Simulation summary

| Crystal | Symmetry | System | Method | Remark | Relative resistivity change in a transverse magnetic field (orbital effect, averaged over three axes, B times mean free path of 100 T nm) [%] | Relative resistivity change in a transverse magnetic field (orbital effect, averaged over three axes, B times mean free path of 1000 T nm) [%] | Longitudinal orbital magnetoresistance Δρ/ρ at Bℓ = 100 T nm, averaged over three axes [%] | Longitudinal orbital magnetoresistance Δρ/ρ at Bℓ = 1000 T nm, averaged over three axes [%] |
|---|---|---|---|---|---|---|---|---|
| cubic MgCu₄In | F-43m | r2SCAN-optimized geometry | HSE06 + Boltzmann transport with a constant mean free path | not checked against measurements | 2.0 | 48 | 1.2 | 25 |